{"formula": "Pd₃S₂ (101̄4)", "sg": "R32", "xc": "r2SCAN", "work function φ [eV]": 5.4}
{"formula": "Zn₄Pt₂Th (201)", "sg": "P4₂/mnm", "xc": "r2SCAN", "work function φ [eV]": 3.9}
{"formula": "Cu₃Ti (121)", "sg": "Pmmn", "xc": "r2SCAN", "work function φ [eV]": 4.3}
{"formula": "IrTi₂B₂ (221)", "sg": "Pnnm", "xc": "r2SCAN", "work function φ [eV]": 4.4}
{"formula": "Sc₂Te (001)", "sg": "Pnma", "xc": "r2SCAN", "work function φ [eV]": 3.6}
{"formula": "SnLaO (201)", "sg": "P4/nmm", "xc": "r2SCAN", "work function φ [eV]": 3.1}
{"formula": "Cu₃Te₂ (100)", "sg": "P2₁/m", "xc": "r2SCAN", "work function φ [eV]": 4.7}
{"formula": "InAu₃Ca₃ (114)", "sg": "Cmcm", "xc": "r2SCAN", "work function φ [eV]": 3.3}